Simulation summary

r²SCAN run on phenacite-type Ge3N4 finished: mh* (Fröhlich model) = 4.6 m_e, Frohlich mass (electron) = 0.26 m_e
r2SCAN+rVV10 run on strontium yttrium uranium phosphide (Sr3Y2UP6) (C2/m, #12), T = 600 K finished: median mean free path of heat-carrying phonons = 40 nm, median vg (heat carriers) = 2.6 km/s, median τph (heat carriers) = 15 ps
PBEsol+SOC run on intermetallic La3Sn7 (Cmmm, #65) finished: phonon energy ħω below which 50% of the resistivity ρ(77 K) arises = 8.8 meV
r2SCAN+rVV10 run on barium aluminum selenide (BaAl2Se4) (Cccm, #66), T = 600 K finished: lattice thermal conductivity κL in the a direction = 2.2 W/(m·K), lattice thermal conductivity along the b axis = 1.0 W/(m·K), c-axis phonon thermal conductivity kph = 0.84 W/(m·K)
r²SCAN run on Ca2BN2Cl (Pnma), at 300 K finished: median group velocity vg of the heat carriers in the most thermally resistive direction = 2.1 km/s, median lifetime of phonons carrying heat along the worst-conducting direction = 7.1 ps
r²SCAN run on Al2 Ca2 O7 Si1 (P2_1, #4), T = 300 K finished: phonon thermal conductivity (κph) = 2.0 W/(m·K), κL (isotopically pure) = 2.0 W/(m·K), phonon thermal conductivity κph in grains of size 100 nm = 1.8 W/(m·K), lattice component of thermal diffusivity = 0.86 mm²/s, CV = 2.29 MJ/(m³ K), heat-capacity-weighted anharmonic linewidth-to-frequency ratio in percent = 4.2
r²SCAN run on barium palladium aluminum oxide (Ba3PdAl10O20) (C2/m, #12) finished: strongest infrared line wavenumber = 644 1/cm, intensity of the strongest IR band = 1744 km/mol, IR intensity summed over all modes = 22913 km/mol, highest polar LO phonon frequency = 986 1/cm
r²SCAN run on Ba2GeS3F2 (Pnma), at 600 K finished: lattice thermal conductivity κL in the a direction = 1.8 W/(m·K), lattice thermal conductivity along the b axis = 1.3 W/(m·K), c-axis phonon thermal conductivity kph = 1.2 W/(m·K)
r²SCAN run on F4 Na2 O2 W1 (Pbcn, #60) finished: ion-clamped dielectric constant = 2.26, ε_ionic = 3.48, refraction index = 1.50, birefringence = 0.035, normal-incidence reflectance below the band gap = 0.040, αel = 8.75 Å³ per formula unit
r²SCAN run on Zr2NiAs2 (P63/mmc) finished: plasma energy ħω_p along a = 2.3 eV, plasma frequency ωp along c = 2.3 eV
r²SCAN run on Ga3 Ge2 O14 Sr3 Ta1 (P321, #150) finished: volume per atom = 13.6 A^3/atom
r2SCAN+U run on Mn3Fe2Ge3O12 (Ia-3d) (remark: without LO-TO splitting) finished: highest optical phonon frequency at Γ = 835 1/cm
r2SCAN+SOC run on CdIn4P4Se (R3m), holes (remark: The undoped crystal's own electrons and holes change the coefficient by 10 μV/K or more up to 10¹⁸ per cm³ at 900 K, and the second set's often at heavier doping and lower temperature too. Those values hang on the gap, and on giving electrons and holes the same relaxation time. r2SCAN usually makes a gap too narrow. HSE06 gives these bands a gap of 1.24 eV) finished: peak relaxation-time-normalized power factor at 300 K = 5.0 ×10¹⁰ W/(m K² s), peak relaxation-time-normalized power factor at 600 K = 17 ×10¹⁰ W/(m K² s), peak relaxation-time-normalized power factor at 900 K = 33 ×10¹⁰ W/(m K² s)
r2SCAN+SOC run on barium scandium gallium oxide (Ba2ScGaO5) (Imma, #74), conduction-band electrons finished: peak relaxation-time-normalized power factor at 300 K = 3.4 ×10¹⁰ W/(m K² s), peak relaxation-time-normalized power factor at 600 K = 9.3 ×10¹⁰ W/(m K² s), peak relaxation-time-normalized power factor at 900 K = 16 ×10¹⁰ W/(m K² s)
r2SCAN+SOC run on LaPt2B (P6222) (remark: The undoped crystal's own electrons and holes change the coefficient by 10 μV/K or more up to 10²¹ per cm³ at 300 K, up to 10²¹ at 600 K and up to 10²¹ at 900 K, and the second set's often at heavier doping and lower temperature too. Those values, of which some even have their sign reversed, hang on the overlap, and on giving electrons and holes the same relaxation time. r2SCAN can close a real gap. HSE06 gives these bands no gap) finished: electrical conductivity per relaxation time σ/τ of the undoped material at 300 K = 120 ×10¹⁸ per Ω m s, electrical conductivity per relaxation time σ/τ of the undoped material at 600 K = 120 ×10¹⁸ per Ω m s, electrical conductivity per relaxation time σ/τ of the undoped material at 900 K = 120 ×10¹⁸ per Ω m s
r2SCAN+SOC run on beta-BaMo2TeO9, valence-band holes (remark: The holes are so heavy that they may hop rather than move in bands, which the calculation assumes) finished: Seebeck coefficient α for a doping density of 1e+18/cm³ at 300 K = 721 μV K⁻¹, Seebeck coefficient α for a doping density of 1e+19/cm³ at 300 K = 523 μV K⁻¹, Seebeck coefficient α for a doping density of 1e+20/cm³ at 300 K = 325 μV K⁻¹, Seebeck coefficient α for a doping density of 1e+21/cm³ at 300 K = 133 μV K⁻¹